DFT results

| compound | space group | system | theory | remark | result | experimental value |
|---|---|---|---|---|---|---|
| Hf$_2$Se$_3$Te | Cm, #8 | - | r2SCAN+D3(BJ) | - | lattice constant a 14.44 Å; b 3.808 Å; unit-cell parameter c 6.588 Å; density ρ 7.433 g/cc; mean distance to the closest neighbouring atom 2.699 Å; cell angle beta (conventional cell) 117.1 degrees | - |
| Cu$_2$SiSe$_3$ | Cmc2$_1$, #36 | - | HSE06 | - | lattice constant a 11.65 Å; b 6.777 Å; unit-cell parameter c 6.410 Å; density ρ 5.148 g/cc; mean distance to the closest neighbouring atom 2.317 Å; average distance from Cu to its 4 nearest neighbors 2.439 Å | Cu2SiSe3 (β, monoclinic, Cc): density 5.15 g/cm³ |
| Co$_3$GaAl$_2$ | P4/mmm, #123 | - | r2SCAN | - | lattice constant a 2.832 Å; unit-cell parameter c 8.479 Å; density ρ 7.338 g/cc; mean distance to the closest neighbouring atom 2.449 Å | - |
| Ti2VBi | P4/mmm | - | r2SCAN | - | lattice constant a 3.453 Å; unit-cell parameter c 5.950 Å; density ρ 8.324 g/cc; mean distance to the closest neighbouring atom 2.782 Å; average distance from Ti to its 14 nearest neighbors 3.047 Å | - |
| SnZnTe2 | R3m | at 1 GPa | r2SCAN+rVV10 | - | lattice constant a 4.219 Å; unit-cell parameter c 24.51 Å; density ρ 5.794 g/cc; mean distance to the closest neighbouring atom 2.679 Å; avg. NN distance at the Te site (3 neighbors) 2.735 Å | - |
| InAlPAs | Pmm2, #25 | - | r2SCAN | - | lattice constant a 4.071 Å; b 4.098 Å; unit-cell parameter c 5.792 Å; density ρ 4.257 g/cc; mean distance to the closest neighbouring atom 2.455 Å; shortest In–neighbor distance in the first coordination shell 2.553 Å | - |
| Ag$_2$CrInO$_4$ | C2/m, #12 | - | PBEsol | not the ground state | lattice constant a 5.393 Å; b 3.126 Å; unit-cell parameter c 12.43 Å; density ρ 7.079 g/cc; mean distance to the closest neighbouring atom 2.059 Å; cell angle beta (conventional cell) 90.20 degrees | - |
| KRb3Pd2H4 | No. 38 | -0.8% uniaxial strain along [010] | HSE06 | - | lattice constant a 6.086 Å; b 6.032 Å; unit-cell parameter c 12.79 Å; density ρ 3.624 g/cc; mean distance to the closest neighbouring atom 2.201 Å; shortest Pd–neighbor distance in the first coordination shell 1.691 Å | - |
| ScMnAsO | P4/nmm, #129 | +0.5% (001) biaxial strain | r2SCAN | - | lattice constant a 3.828 Å; unit-cell parameter c 8.460 Å; density ρ 5.112 g/cc; mean distance to the closest neighbouring atom 2.306 Å; shortest As–neighbor distance in the first coordination shell 2.490 Å; longest As bond length in the first coordination shell 2.490 Å | - |
| MgZn$_4$Se$_4$Te | Imm2, #44 | - | r2SCAN | - | lattice constant a 4.113 Å; b 4.115 Å; unit-cell parameter c 29.02 Å; density ρ 4.931 g/cc; mean distance to the closest neighbouring atom 2.497 Å | - |
| CaClI | C2/m, #12 | uniaxial strain ∥ [001]: +1.5% | HSE06+D3 | - | lattice constant a 14.53 Å; b 4.321 Å; unit-cell parameter c 7.534 Å; density ρ 3.099 g/cc; mean distance to the closest neighbouring atom 2.887 Å; shortest Ca–neighbor distance in the first coordination shell 2.756 Å | - |
| CdZnSn$_2$Sb$_4$ | I$\bar{4}$, #82 | - | r2SCAN | - | lattice constant a 6.430 Å; unit-cell parameter c 12.86 Å; density ρ 5.636 g/cc; mean distance to the closest neighbouring atom 2.723 Å | - |